- Si₄O₅N₂/Si(001), O atom (bonded to 2 Si at 1.63 to 1.65 Å with an angle of 168°; 5.4 Å from the defect's centre; 0.5 Å into the amorphous Si4O5N2 from the interface) at an N vacancy (charge -1; 1.6 Å into the amorphous Si4O5N2 from the interface) in a stack: PBEsol ΔSCF on HSE06 geometries (remark: atoms' shifts narrowly missed their lab check; one small model of the interface) O 1s core-level shift with respect to the mean binding energy in the interior of a-Si₄O₅N₂ without the defect -1.11 eV, ΔE_init(O 1s) relative to the mean binding energy inside defect-free a-Si₄O₅N₂ -0.22 eV, final-state contribution to the O 1s core-level shift relative to the mean line inside defect-free amorphous Si₄O₅N₂ -0.89 eV
- bare β-Si3N4(0001), O atom (bonded to C; O-C 1.14 Å; one of 3 alike) of intact adsorbed Mo(CO)6, coverage 0.67 per nm²: PBEsol ΔSCF on r2SCAN+rVV10 geometries (remark: not checked against measurements; the surface is metastable, as it has a lower form; at best metastable, as a reacted form is lower) shift in O 1s binding energy from O bonded to C in gaseous hexacarbonylmolybdenum -0.96 eV
- amorphous Al₂O₃ capped with amorphous ZrO₂, O atom (bonded to 3 Zr at 2.00 to 2.58 Å; 2.4 Å from the defect's centre; 5.4 Å into the amorphous ZrO2 from the other interface) at interstitial H (charge -1; 5.2 Å into the amorphous ZrO2 from the interface) in a stack: r2SCAN ΔSCF on HSE06 geometries (remark: atoms' shifts narrowly missed their lab check; one small model of the interface; includes a wider rearrangement of the stack) O 1s core-level shift with respect to the mean binding energy in the interior of a-ZrO₂ without the defect -0.51 eV
- amorphous HfO₂ bearing 6.7 fluorine atoms per square nanometer, O atom (bonded to C, and to 2 Hf of the surface) of intact adsorbed HCOOH, adsorbed at an areal density of 0.84/nm²: PBEsol ΔSCF on r2SCAN+rVV10 geometries (remark: not checked against measurements; one small patch, and a learned potential made the glass; the surface is metastable, as it has a lower form; at best metastable, as a reacted form is lower; a bond of the surface opens) O 1s BE shift (reference: O attached to C in HCOOH vapor) 0.11 eV
- amorphous InGaZn₄O₇ capped with amorphous Al₂O₃, added O atom (bonded to 2 Al at 1.75 to 1.83 Å and 1 In at 2.29 Å; 1.4 Å into the amorphous Al2O3 from the interface) at interstitial O (charge 0; 1.4 Å into the amorphous Al2O3 from the interface) in a stack: PBEsol ΔSCF on HSE06 geometries (remark: atoms' shifts narrowly missed their lab check; one small model of the interface; includes a wider rearrangement of the stack; atoms move off their sites) O 1s core-level shift with respect to the mean binding energy in the interior of a-Al₂O₃ without the defect -0.24 eV, ΔE_init(O 1s) relative to the mean binding energy inside defect-free a-Al₂O₃ 0.20 eV, final-state contribution to the O 1s core-level shift relative to the mean line inside defect-free amorphous Al₂O₃ -0.44 eV
- α-quartz SiO₂, Al-Na pair (Al_Si–Naᵢ), charge 0, atom: O with 1 Si at 1.59 Å, 1 Al at 1.76 Å and 1 Na at 2.16 Å, 1.8 Å from the defect: HSE06 ΔSCF on r2SCAN geometries (remark: such values missed their lab check) O 1s binding energy shift with respect to the pristine bulk -0.96 eV
- amorphous In-Ga oxide (In:Ga = 1:2), O atom (neighbours Ga at 1.84 Å (which has 4 O), Ga at 1.87 Å (5 O), Ga at 1.89 Å (6 O)), defect-free, quenched sample 6: r2SCAN ΔSCF (remark: not checked against measurements; a learned potential made the glass) XPS chemical shift ΔE_b of the O 1s level relative to its mean in the defect-free film -0.47 eV
- hydroxylated (0001) surface of hexagonal La₂O₃ with 10.0 OH groups per nm², O atom (in C2H6AlO; bonded to H and Al, and to La of the surface; accepting 2 H bonds from O) of the adsorbed product of the step O-AlEt2* + H2O → O-AlEt(OH)* + C2H6 (earlier: AlEt3 monomer binds at O-H and loses Et as C2H6), adsorbed at an areal density of 0.83/nm²: PBEsol ΔSCF on r2SCAN+rVV10 geometries (remark: its lab check passed, but had no case like this; one of several forms of this termination; the surface is metastable, as it has a lower form; the substrate's O line converged slowly; the product may have lower forms; a little less sure, as it converged slowly) O 1s binding energy shift relative to the substrate peak 3.58 eV
- SiO2 on Si0.5Ge0.5(001) strained to Si, O atom (bonded to 2 Si at 1.60 to 1.64 Å with an angle of 145°; 3.2 Å from the defect's centre; 0.8 Å into the amorphous SiO2 from the interface) at a Si dangling bond (backed by two Si and one Ge, a model of the Pb1 centre) (charge -1; 0.7 Å into the Si0.5Ge0.5 from the interface) in a stack: r2SCAN ΔSCF on HSE06 geometries (remark: atoms' shifts narrowly missed their lab check; one small model of the interface; the alloy is an ordered stand-in) O 1s core-level shift (CLS) referenced to the same atom in the defect-free cell -0.70 eV
- a-In-Zn-O (cation ratio In:Zn = 5:1), O atom (neighbours In at 2.10 Å (which has 5 O), In at 2.12 Å (5 O), In at 2.18 Å (6 O), In at 2.54 Å (6 O)), quenched, defect-free, sample ID 4: r2SCAN ΔSCF (remark: not checked against measurements; a learned potential made the glass) XPS chemical shift ΔE_b of the O 1s level relative to its mean in the defect-free film -0.24 eV
- Al2O3 on Si(001), O atom (bonded to 2 Si at 1.74 to 1.75 Å and 1 Al at 2.05 Å; 3.2 Å from the defect's centre; 0.1 Å into the amorphous Al2O3 from the interface) at an O vacancy (charge +2; 2.8 Å into the amorphous Al2O3 from the interface) in a stack: PBEsol ΔSCF on HSE06 geometries (remark: atoms' shifts narrowly missed their lab check; one small model of the interface; includes a wider rearrangement of the stack; not converged with the cell's size) O 1s core-level shift (CLS) referenced to the same atom in the defect-free cell 1.34 eV, O 1s chemical shift due to initial-state effects, relative to the same atom in the defect-free system 1.43 eV
- a-Ga-Zn-O (cation ratio Ga:Zn = 1:2), O atom (neighbours Ga at 1.83 Å (which has 4 O), Ga at 1.95 Å (5 O), Zn at 2.14 Å (4 O), Zn at 2.37 Å (5 O); 2.97 Å from the defect) at an O vacancy (charge +2; the missing O was bonded to 2 Ga and 1 Zn; nearest metals Zn at 2.8 Å, Ga at 2.9 Å, Ga at 3.0 Å, Zn at 3.0 Å and Ga at 3.3 Å): HSE06 ΔSCF on r2SCAN geometries (remark: not checked against measurements; a learned potential made the glass; includes a lasting rearrangement of the glass; without the cell's charged background, about 0.2 eV higher per unit of positive charge) XPS chemical shift ΔE_b of the O 1s level relative to its mean in the defect-free film 0.36 eV
- a-Ga-Zn-O (cation ratio Ga:Zn = 2:1), O atom (neighbours Ga at 1.83 Å (which has 4 O), Ga at 1.90 Å (3 O), Zn at 2.09 Å (4 O); 2.79 Å from the defect) at interstitial H (charge -1; as H on metal; nearest metals Ga at 1.6 Å, Ga at 2.7 Å, Zn at 3.0 Å, Zn at 3.0 Å and Ga at 3.1 Å): r2SCAN ΔSCF (remark: not checked against measurements; a learned potential made the glass; usually not the lowest form at this charge; without the cell's charged background, about 0.2 eV higher per unit of positive charge) XPS chemical shift ΔE_b of the O 1s level relative to its mean in the defect-free film 0.00 eV
- amorphous oxide with a metal composition of In:Ga:Zn = 1:1:2, O atom (of a hydroxyl; neighbours Zn at 2.04 Å (which has 4 O), Zn at 2.07 Å (4 O), In at 2.36 Å (5 O); H at 0.966 Å; 0.97 Å from the defect) at an O vacancy holding two H (charge +2; as one H on metal and a hydroxyl; the missing O was bonded to 1 In, 1 Ga and 2 Zn; nearest metals Zn at 2.0 Å, Zn at 2.0 Å, In at 2.2 Å, Ga at 2.4 Å and Zn at 3.4 Å): r2SCAN ΔSCF (remark: a learned potential made the glass; without the cell's charged background, about 0.2 eV higher per unit of positive charge) XPS chemical shift ΔE_b of the O 1s level relative to its mean in the defect-free film 1.91 eV
- Ga₂O₃ with an amorphous structure, O atom (of a hydroxyl; neighbours Ga at 1.92 Å (which has 5 O), Ga at 1.96 Å (3 O); H at 0.976 Å; 0.98 Å from the defect) at interstitial H (charge -1; as a hydroxyl; nearest metals Ga at 2.4 Å, Ga at 2.5 Å, Ga at 2.7 Å, Ga at 2.9 Å and Ga at 3.2 Å): LAK ΔSCF on r2SCAN geometries (remark: a learned potential made the glass; metals trap two of the electrons; includes a lasting rearrangement of the glass; without the cell's charged background, about 0.2 eV higher per unit of positive charge) XPS chemical shift ΔE_b of the O 1s level relative to its mean in the defect-free film 1.17 eV
- amorphous SiO₂ capped with amorphous Al₂O₃, O atom (bonded to 2 Si at 1.61 to 1.63 Å with an angle of 151°; 3.6 Å from the defect's centre; 5.4 Å into the amorphous SiO2 from the interface) at interstitial H (charge +1; 3.3 Å into the amorphous SiO2 from the interface) in a stack: PBEsol ΔSCF on HSE06 geometries (remark: atoms' shifts narrowly missed their lab check; one small model of the interface; includes this model's interface dipole) O 1s core-level shift with respect to the mean binding energy in the interior of a-Al₂O₃ without the defect 1.20 eV, ΔE_init(O 1s) relative to the mean binding energy inside defect-free a-Al₂O₃ 0.66 eV, final-state contribution to the O 1s core-level shift relative to the mean line inside defect-free amorphous Al₂O₃ 0.54 eV
- orthorhombic Hf₀.₅Zr₀.₅O₂(100)/amorphous SiO₂ stack, O atom (bonded to 1 Si at 1.58 Å and 1 Hf at 2.07 Å with an angle of 97°; 4.7 Å from the defect's centre; 0.5 Å into the amorphous SiO2 from the interface) at an O vacancy (charge 0; 3.0 Å into the orthorhombic Hf0.5Zr0.5O2 from the interface) in a stack: PBEsol ΔSCF on HSE06 geometries (remark: atoms' shifts narrowly missed their lab check; one small model of the interface; the alloy is an ordered stand-in; includes this model's interface dipole) O 1s core-level shift vs. the average line in pristine orthorhombic Hf₀.₅Zr₀.₅O₂ -0.15 eV, O 1s shift, initial-state part, relative to the mean line inside the defect-free orthorhombic Hf₀.₅Zr₀.₅O₂ -0.90 eV, final-state (screening) component of the O 1s binding-energy shift with respect to the mean peak position inside the orthorhombic Hf₀.₅Zr₀.₅O₂ without the defect 0.75 eV
- amorphous InGa₃Zn₂O₈ capped with amorphous HfO₂, O atom (bonded to 1 H at 0.98 Å and 2 Hf at 2.11 to 2.18 Å; bonded to the added H; 5.2 Å into the amorphous HfO2 from the interface) at interstitial H (charge +1; 5.7 Å into the amorphous HfO2 from the interface) in a stack: HSE06 ΔSCF (remark: atoms' shifts narrowly missed their lab check; one small model of the interface; includes a wider rearrangement of the stack) O 1s core-level shift (CLS) referenced to the same atom in the defect-free cell 1.72 eV
- Si₀.₅Ge₀.₅(100)-(2×1):H with one H per dimer atom, O atom (in CH3O; bonded to C, and to Si of the surface) of reacted HCHO (turned into CH3O (with H from the slab, on Si)), adsorbed at an areal density of 0.82/nm²: r2SCAN ΔSCF on r2SCAN+rVV10 geometries (remark: not checked against measurements; one random arrangement of the alloy; other products may be lower) O 1s BE shift (reference: O attached to C in HCHO vapor) -3.03 eV, initial-state contribution to the O 1s core-level shift relative to O bonded to C in gas-phase HCHO -0.13 eV, final-state component ΔE_final of the O 1s shift from O bonded to C in HCHO gas -2.90 eV
- amorphous SiO₂ capped with amorphous HfO₂, O atom (bonded to 3 Hf at 2.06 to 2.11 Å; 3.9 Å from the defect's centre; 2.1 Å into the amorphous HfO2 from the interface) at interstitial H (charge +1; 5.8 Å into the amorphous HfO2 from the interface) in a stack: HSE06 ΔSCF (remark: atoms' shifts narrowly missed their lab check; one small model of the interface) O 1s core-level shift with respect to the mean binding energy in the interior of a-HfO₂ without the defect 0.21 eV
- Ge(100)-(2×1), with one OH and one H on each dimer, and every OH on the same side of the row, O atom (in O2; bonded to O, and to Ge of the surface; one of 2 alike) of reacted O3 (split into O (on Ge) and O2 (on Ge)), coverage 0.78 per nm²: HSE06 ΔSCF on r2SCAN+rVV10 geometries (remark: not checked against measurements; other products may be lower; less sure, as electrons probably drifted into a level that the hole pulls down) BE(O 1s) − BE(O 1s, O bonded to O in O₃ gas) -5.48 eV
- a-InGaZnO₄ cooled at a rate of 3 × 10¹² K/s, O atom (of those within 4 Å) whose 1s level changes most at interstitial H (charge -1): HSE06 ΔSCF on r2SCAN geometries (remark: not checked against measurements; a learned potential made the glass; without the cell's charged background, about 0.2 eV higher per unit of positive charge; most sites include a lasting rearrangement of the glass; most sites probably have a lower form) average O 1s chemical shift from the mean oxygen binding energy in the defect-free film (31 sites) -0.32 eV, O 1s core-level binding energy shift relative to the O average in the defect-free film (minimum over 31 sites) -1.16 eV, maximum ΔE_B(O 1s) over 31 sites, referenced to the mean for O in the defect-free film 0.77 eV, mean O 1s binding-energy shift of the 5 sites coordinated by 1 In and 2 Ga, referenced to the mean for O in the defect-free film -0.27 eV
- amorphous oxide with a metal composition of In:Ga:Zn = 1:3:2, O atom (of a hydroxyl; neighbours Zn at 2.00 Å (which has 5 O), In at 2.26 Å (4 O); H at 0.965 Å; 0.97 Å from the defect) at interstitial H (charge -1; as a hydroxyl; nearest metals Ga at 2.4 Å, Zn at 2.4 Å, In at 2.7 Å, Ga at 3.0 Å and Ga at 3.0 Å): LAK ΔSCF on r2SCAN geometries (remark: a learned potential made the glass; metals trap two of the electrons, and in HSE06 such forms are almost never as stable as charge +1; without the cell's charged background, about 0.2 eV higher per unit of positive charge) XPS chemical shift ΔE_b of the O 1s level relative to its mean in the defect-free film 0.75 eV
- SiO₂/Si(001), O atom (bonded to 2 Si at 1.63 Å with an angle of 129°; 2.8 Å from the defect's centre; 2.1 Å into the amorphous SiO2 from the interface) at an O dangling bond (backed by one Si) with added OH (charge 0; 3.0 Å into the amorphous SiO2 from the interface) in a stack: HSE06 ΔSCF (remark: atoms' shifts narrowly missed their lab check; one small model of the interface) O 1s core-level shift (CLS) referenced to the same atom in the defect-free cell -0.22 eV